First-principles data

The (001) surface plane of CuIn₂Ga₂Sb₂PTe₂ (space group I4̄m2, No. 119) was studied in r2SCAN+rVV10, where its specific surface energy equals 0.41 J/m2.

Cu₂TiSe₃ (space group C2/m, No. 12) was studied in DD-r2SCANH with spin-orbit coupling, where its calculated VBM–CBM gap equals 0.62 eV.

KMgBO3 (space group P213) was studied in an optimally tuned hybrid (PBE-based), where its calculated lowest direct band gap minus fundamental band gap from the optimally tuned hybrid equals 0.15 eV, its tuned short-range Hartree–Fock exchange fraction equals 37.6 % and its second central moment of the Wannier function used in the tuning procedure equals 2.59 Å².

Within r²SCAN, interstitial Ni in Fe6GaB2 (space group Immm) (remark: with the framework broken) is found to have a binding energy Eb of one inserted Ni atom of -1.51 eV.

Mg7Zn56GeO64 (space group Cm) was studied in r²SCAN, where its atomic volume equals 11.9 Å³ per atom.

NaAlTe₂ (space group I4/mcm, No. 140) was studied in HSE, where its calculated minimum direct band gap equals 2.07 eV, its ρ equals 4.34 g/cm^3 and its ΔE vs. competing phases equals 14 meV/atom.

An interstitial Al atom in Zn₃BeS₄ (space group R3m, No. 160) was studied in r2SCAN, against HSE06's band edges, where its depth of the donor charge transition level from the CBM equals 1.11 eV, its acceptor CTL w.r.t. VBM equals 2.71 eV and its ionisation energy of the defect's deepest level with respect to the closer band edge equals 1.69 eV.

LiEuAg₂P₂ (space group P3̄m1, No. 164) was studied in r²SCAN, where its ρ equals 6.59 g/cm^3, its ΔE vs. competing phases equals 16 meV/atom, its cohesive energy (E_coh) equals 3.37 eV atom⁻¹ and its total density of states (TDOS) at EF equals 0.50 per eV per atom.

Within r²SCAN, Ti₂Ge (space group I4/mcm, No. 140) is found to have a shear modulus of 98 GPa and a Young's modulus (Y) of 239 GPa.

Within GGA-PBEsol, Nb₆RhAu (space group Pm3̄, No. 200) is found to have a bulk modulus of 210 GPa.

Ba₃GeCl₂ (space group Immm, No. 71) was studied in r2SCAN+rVV10, where its formation energy from the elements equals -1.82 eV atom⁻¹.

CsYI₄ (space group C2/c, No. 15) was studied in r2SCAN+rVV10, where its ρ equals 3.52 g/cm^3, its ΔE vs. competing phases equals 67 meV/atom and its cohesive energy (E_coh) equals 3.44 eV atom⁻¹.

Within GGA-PBEsol, Mn₁₃Ge₂ (space group P1̄, No. 2) is found to have a ρ of 8.74 g/cm^3, a ΔE vs. competing phases of 78 meV/atom and a total density of states (TDOS) at EF of 1.06 per eV per atom.

Within r2SCAN with spin-orbit coupling, LiGa₃As₂Te₂ (space group P4̄m2, No. 115) is found to have a valence-band-edge spin splitting calculated with r²SCAN of 7 meV, a VBM k-linear spin-splitting strength (r2SCAN+SOC) of 0.41 eV Å, a proportion of Rashba-type spin texture at the VB edge calculated with r²SCAN of 0.00 %, a r2SCAN spin splitting at the conduction band minimum of 0.000 meV and a r2SCAN k-linear spin-splitting coefficient at the CBM of 0.33 eV Å.

Within r2SCAN+U, La₇Mo₇O₃₀ (space group R3̄, No. 148) is found to have a surface oxygen vacancy formation energy of 3.91 eV.

Within r2SCAN+rVV10, LiScS₂ (space group R3̄m, No. 166) is found to have an atomic volume of 17.7 Å³ per atom.

Within r²SCAN, the (101) surface plane of Fe₂WO₆ (space group P4₂/mnm, No. 136) is found to have a specific surface energy of 0.96 J/m2.

Gd₂Pt₂Cd (space group P4/mbm, No. 127) was studied in r²SCAN, where its formation energy from the elements equals -1.05 eV atom⁻¹.

The (101̄0) surface plane of Zr₆FeBi₂ (space group P6̄2m, No. 189) was studied in r²SCAN, where its specific surface energy equals 1.20 J/m2.

Cu₂InBSe₄ (space group I4̄2m, No. 121) was studied in HSE, where its calculated minimum direct band gap equals 0.81 eV and its calculated band gap with SOC equals 0.73 eV.

Within r2SCAN, from the Fermi surface, FeCo₂Al₈ (space group Immm, No. 71) is found to have an average plasma frequency ωp of 2.79 eV.

Nb₃AlC (space group Cmcm, No. 63) was studied in GGA-PBEsol, where its shear modulus equals 106 GPa and its Young's modulus (Y) equals 269 GPa.

La36W5SeO72 (space group P-1) was studied in r²SCAN, where its magnetic moment equals 0.00 Bohr magnetons per atom.

Within r²SCAN, Pd6Ag3Sb (space group C2/m) (slab: large) is found to have a r²SCAN adsorption energy of H of -0.55 eV, a r²SCAN adsorption energy of S of -1.235 eV and a r2SCAN adsorption energy of H relative to that of S of 0.68 eV.

MgB₂O₄ (space group C2/c, No. 15) was studied in HSE, where its calculated minimum direct band gap equals 9.00 eV.

Within r2SCAN+rVV10, Hg5Te4S (space group P3m1) is found to have an atomic volume of 32.9 Å³ per atom.

TiGeO₄ (space group Cmmm, No. 65) was studied in r²SCAN, where its shear modulus equals 134 GPa and its Young's modulus (Y) equals 338 GPa.

Within DD-r2SCANH with spin-orbit coupling, elpasolite Rb₂NaYF₆ is found to have a bandgap difference (lowest direct − fundamental, DD-r2SCANH) of 0.00 eV.

Zn₃In₂F₈ (space group C2/m, No. 12) was studied in HSE, where its calculated VBM–CBM gap equals 3.67 eV.

A vanadium-for-Y substitution in alpha-Y₂Si₂O₇ was studied in the study of a defect (r2SCAN, against HSE06's band edges), where its ΔHf of the defect at EF = E_VBM + Eg/2 in its most favorable growth limit equals 0.73 eV.

The (112̄0) surface plane of Ba₆Ga₅N (space group R3̄c, No. 167) was studied in r²SCAN, where its E_vac − EF equals 2.26 eV.

Within r2SCAN, against HSE06's band edges, an interstitial H atom in Mg₃HgS₄ (space group P4̄3m, No. 215) is found to have a depth of the donor charge transition level from the CBM of 0.54 eV, an ionisation energy of the defect's deepest level with respect to the closer band edge of 0.54 eV, an acceptor CTL w.r.t. VBM of 2.44 eV and a formation energy of interstitial H⁺ with the Fermi level at the valence band maximum of -0.45 eV.